Calculated properties

| compound | space group | method | states at the Fermi level per eV per atom of its element (Ti 3d) | states at the Fermi level per eV per atom of its element (Ru 4d) | states at the Fermi level per eV per atom of its element (Ga 4s) | states at the Fermi level per eV per atom of its element (Ga 4p) |
|---|---|---|---|---|---|---|
| Ti6Ru5Ga | Immm, no. 71 | DFT (r2SCAN) | 0.42 | 0.12 | 0.004 | 0.091 |